We ran DFT (PBEsol) on the (10-10) surface plane of HfCuZn (P-62m) (film 11.7 angstroms in thickness) and found that its surface energy is 2.37 J m-2. We ran PET-OMAD-S (machine-learned potential) on the (010) surface plane of monoclinic Sr₂ScSbO₆ (film 5.7 angstroms in thickness) and found that its surface energy is 1.21 J m-2. When Se_{P} (site 1 of 8) in ordered Ga₁.₅Al₁.₅BP₄ (R3m) (1 in every 24 substituted) is calculated with DFT (PBEsol) (remark: doubtful: the k-mesh, or the interpolation on it, may be too coarse), the M_tot per cell is 0.250 μB and the maximum spin magnetic moment on a single atom is 0.035 μB. When the (10-10) surface plane of ScAgSn (P6₃mc) (film 15.8 angstroms in thickness) is calculated with DFT (r2SCAN), the calculated E_g is 0.00 eV. When KH3Cu2S2O10 (C2/m) is calculated with hybrid DFT (HSE06), the calculated ε(lowest unoccupied) − ε(highest occupied) is 3.863 eV and the maximum spin magnetic moment on a single atom is 0.777 μB. When a nanosheet of Sb₂Te₅ (C2/m) (2 monolayers) is calculated with rVV10, the mean nearest-neighbour distance is 2.952 angstrom, the separation of the outermost nuclei along the surface normal is 11.42 angstrom and the average interlayer spacing is 7.016 angstrom. When neutral v_{Sn} (site 1 of 3) in In₂Sn₃S₇ (P2₁/m) (calculated in a cell of 48 atoms) is calculated with HISS (remark: doubtful), the calculated maximum gap around the Fermi energy is 0.710 eV. We ran DFT (r2SCAN) on Sc₁₀Ga₃As₃ (P-62m) and found that its E_form is -0.97 eV/atom. We ran HISS on the (010) surface plane of Cs₂AgCuO₄ (Amm2) (film 10.4 angstroms in thickness) and found that its calculated lowest direct bandgap is 3.759 eV. When neutral v_{Si} in Mg₂IrSi₂ (P4/mbm) (calculated in a cell of 40 atoms) is calculated with OFR2, the D(E) averaged from about 0.4 eV below to about 0.4 eV above E_F is 0.244 states/eV per atom. We ran DFT (PBEsol) on a (0001) film of Ag3Cu (about 9 Å thick, with Mg for the outermost Ag) and found that its E_vac − E_F is 4.17 eV. We ran DFT (r2SCAN) on ordered TaW₂.₅Mo₀.₅N₄ (P1) and found that its D(E) averaged from about 0.4 eV below to about 0.4 eV above E_F is 0.435 states/eV per atom. When N_{O} (next to 1 Zr) in SrLa₂ZrO₆ (R3) (N doping level: 4.17%) is calculated with DFT (r2SCAN), the M_tot per cell is 1 μB and the maximum spin magnetic moment on a single atom is 0.717 μB. We ran r²SCAN+rVV10 on neutral manganese on the yttrium site in YMn2B2 (I4/mmm) (25-atom cell) and found that its D(E) averaged from about 0.4 eV below to about 0.4 eV above E_F is 0.453 states/eV per atom, its spin polarization ratio near the Fermi energy is -9.86 %, its M_tot per cell is 24.81 μB and its maximum spin magnetic moment on a single atom is 4.388 μB. We ran r²SCAN+rVV10 on neutral v_{Sn} in Zn₂SnSe₄ (I-42m) (35-atom cell, chemical potentials of the pure elements) (remark: doubtful: it includes the strain energy of another functional's geometry) and found that its E_f is 2.99 eV. When a thin (0001)-oriented layer of Li₂NiO₂ (thickness ≈ 10 Å, Ag substituted for the outermost Li) is calculated with LDA+U, the magnetic moment per atom is 0.37 μ_B/atom.